C10H5Cl2NO2 (P-1, #2), at 3 GPa by evGW0@r2SCAN -> calculated minimum direct band gap 4.933 eV
LiCu3ZrTe4 (P-43m, #215), +2.4% shear strain between [001] and [110] by r2SCAN-L -> calculated minimum direct band gap 1.879 eV
CuBiO2 (Immm, #71) by r2SCAN+rVV10 -> calculated minimum direct band gap 0.823 eV
HfPt2Se3Te3 (P31m, #157) by HSE06+D3(BJ) -> calculated minimum direct band gap 0.990 eV
NbS3-I (P-1) by HSE06+D3 -> calculated minimum direct band gap 1.476 eV; vs expt.: NbS3 (type II, P21/m): band gap = 0.38 eV (Peierls gap 2Δ of the charge-density-wave state)
BeCd6Te7 (R3, #146) by r²SCAN -> calculated minimum direct band gap 1.435 eV
CH5NO2 (Pc), at 4 GPa by rVV10 -> calculated minimum direct band gap 3.912 eV
PdSiSe3 (C2/m, #12), -2% uniaxial strain along [100] by HLE17 -> calculated minimum direct band gap 1.359 eV
AgPS3 (Immm, #71) by HSE06 -> calculated minimum direct band gap 2.455 eV, median optical transition energy 8.007 eV
ScTlF6 (R-3, #148) by ωB97X -> calculated minimum direct band gap 11.61 eV
Ta3NbO6 (P-1), -2.4% uniaxial strain along [100] by r²SCAN -> calculated minimum direct band gap 0.627 eV
CaCN2 (I-42d, #122) by HSE06@PBE -> calculated minimum direct band gap 4.799 eV